- olivine Mg₂GeO₄: DFT (r2SCAN) frequency of the most intense Raman mode 756 1/cm, % of total integrated Raman intensity in the dominant peak 62, Raman scattering efficiency of the most intense mode 130 ×10⁻⁹ per cm per sr, total Raman scattering efficiency 200 ×10⁻⁹ per cm per sr, average electronic dielectric constant 3.00
- SrFeP2O7 (space group P21/c): r²SCAN+U and HSE06 wavenumber of the most intense infrared band 1104 1/cm, integrated intensity of the strongest infrared absorption band 1184 km/mol, total infrared intensity 7295 km/mol, highest LO frequency of the IR-active modes 1205 1/cm
- Ti₂SrBaN₄ (space group P4mm): DFT (r2SCAN) (remark: without LO-TO splitting) highest Γ-point phonon frequency 808 1/cm
- ZrMnCa₂O₆ (space group P2₁/c), for T = 600 K: r²SCAN+U κ_lat (a axis) 3.3 W/(m·K), b-direction phonon thermal conductivity kph 3.1 W/(m·K), phonon thermal conductivity parallel to c 3.2 W/(m·K)
- NiAs-type TiAs (space group P63/mmc): DFT (r2SCAN) average volume per atom 18 Å³/atom
- NbBO₄ (space group I4₁/amd): DFT (r2SCAN) electron Fröhlich coupling constant 3.54, valence-band Fröhlich constant 2.08, E_bind of the hole polaron 210 meV, polaron effective mass mp* (holes) 3.0 m0, average ħω_LO 98 meV
- WCuSr₂O₆ (space group I4/m): DFT (r2SCAN) u_rms of Sr along c at 298 K 0.102 Å, Sr RMS displacement ⊥ c at 298 K 0.085 Å, u_rms of Cu along c at 298 K 0.095 Å, Cu RMS displacement ⊥ c at 298 K 0.061 Å, u_rms of W along c at 298 K 0.071 Å, W RMS displacement ⊥ c at 298 K 0.057 Å
- L10 GaTi: DFT (r2SCAN) percent a-axis strain at 1% volumetric strain 0.34, Δc/c (%) per 1% ΔV/V 0.32
- α-V₂Mg₂O₇: DFT (r2SCAN) Mg RMS displacement per axis at 298 K 0.078 Å, V RMS displacement per axis at 298 K 0.066 Å, O RMS displacement per axis at 298 K 0.086 Å
- MnCaSbO₆ (space group P3̄1c), for T = 600 K: r²SCAN+U cubic force at classical thermal amplitudes (% of harmonic) 27, Γ_4ph as a percentage of Γ_total for heat-carrying phonons 8, coherences' conductivity κC as a percentage of total lattice thermal conductivity 13
- Al₂Ca₃N₄ (space group Pnna), for T = 600 K: DFT (r2SCAN) intragranular κ_lat along the a axis (grain size 100 nm) 2.1 W/(m·K), b-axis lattice thermal conductivity of a single 100 nm grain 3.4 W/(m·K), intragrain lattice thermal conductivity along c for a grain size of 100 nm 1.9 W/(m·K)
- NaCl-type BiPu: DFT-PBEsol ρa(300 K) 39 micro-ohm cm, resistivity parallel to c at 300 K 230 micro-ohm cm
- Pt₃Sr₂O₈ (space group R3̄m): DFT (r2SCAN) highest LO frequency of the IR-active modes 658 1/cm
- tetradymite (Bi₂Te₂S) (space group R3̄m): r²SCAN+rVV10 lattice vibrational free energy at 50 K 17 meV per atom, lattice vibrational free energy at 100 K 9 meV per atom, lattice vibrational free energy at 200 K -22 meV per atom, lattice vibrational free energy at 298 K -65 meV per atom, lattice vibrational free energy at 600 K -240 meV per atom, lattice vibrational free energy at 1000 K -533 meV per atom
- GeO (space group Pmn2₁): r²SCAN with spin–orbit coupling undoped thermopower S at 600 K with relaxation time inversely proportional to the DOS 194 μV K⁻¹, undoped thermopower S at 900 K with relaxation time inversely proportional to the DOS 128 μV K⁻¹
- MnCa₄O₅ (space group I4/m): r²SCAN+U lattice vibrational free energy at 50 K 53 meV per atom, lattice vibrational free energy at 100 K 52 meV per atom, lattice vibrational free energy at 200 K 43 meV per atom, lattice vibrational free energy at 298 K 25 meV per atom, lattice vibrational free energy at 600 K -68 meV per atom, lattice vibrational free energy at 1000 K -250 meV per atom
- CeLi₈O₆ (space group R3̄), for T = 300 K: DFT (r2SCAN) lattice thermal conductivity 3.1 W/(m·K), isotopically pure lattice thermal conductivity 3.1 W/(m·K), lattice thermal conductivity at a crystallite size of 100 nm 2.5 W/(m·K), thermal diffusivity of the lattice 0.97 mm²/s, constant-volume heat capacity 3.22 MJ/(m³ K), heat-capacity-weighted anharmonic phonon linewidth as a percentage of frequency 7.6
- HfCuKS₃ (space group Cmcm), holes: r²SCAN with spin–orbit coupling (remark: The undoped crystal's own electrons and holes change the coefficient by 10 μV/K or more up to 10¹⁸ per cm³ at 900 K, and the second set's often at heavier doping and lower temperature too. Those values hang on the gap, and on giving electrons and holes the same relaxation time. r2SCAN usually makes a gap too narrow. HSE06 gives these bands a gap of 1.64 eV) S at carrier concentration 1e+18 cm⁻³ and T = 300 K 534 μV K⁻¹, S at carrier concentration 1e+19 cm⁻³ and T = 300 K 336 μV K⁻¹, S at carrier concentration 1e+20 cm⁻³ and T = 300 K 148 μV K⁻¹, S at carrier concentration 1e+21 cm⁻³ and T = 300 K 26 μV K⁻¹
- MnSeO₄ (space group Pnma): r²SCAN+U high-frequency edge of the phonon DOS 939 1/cm, highest long-wavelength LO phonon frequency ωLO 939 1/cm, centroid of the phonon DOS 379 1/cm, ΘD from the first moment of the phonon DOS 728 K, largest gap in the phonon spectrum 270 1/cm, zero-point energy 70.6 meV per atom
- AuAg₂PS₄ (space group Fmm2), electrons: HSE06 with spin–orbit coupling peak τ-scaled power factor σS²/τ at 300 K under the constraint abs(S) ≥ 100 μV K⁻¹ 2.7 ×10¹⁰ W/(m K² s), peak τ-scaled power factor σS²/τ at 600 K under the constraint abs(S) ≥ 100 μV K⁻¹ 28 ×10¹⁰ W/(m K² s)
- Co₂ZnCdF₈ (space group Cmmm): r²SCAN+U Cd RMS displacement per axis at 0 K 0.039 Å, Zn RMS displacement per axis at 0 K 0.043 Å, Co RMS displacement per axis at 0 K 0.042 Å, F RMS displacement per axis at 0 K 0.066 Å
- TaBaSbO₆ (space group P3̄1c), electrons: r²SCAN with spin–orbit coupling S at carrier concentration 1e+18 cm⁻³ and T = 900 K -663 μV K⁻¹, S at carrier concentration 1e+19 cm⁻³ and T = 900 K -464 μV K⁻¹, S at carrier concentration 1e+20 cm⁻³ and T = 900 K -266 μV K⁻¹, S at carrier concentration 1e+21 cm⁻³ and T = 900 K -80 μV K⁻¹
- Ca2Sn3O8 (space group P63mc): DFT (r2SCAN) εs 9
- Zr₃ScSb₂ (space group I4mm): DFT (r2SCAN) density of states at the Fermi level with spin-orbit coupling 0.92 per eV per atom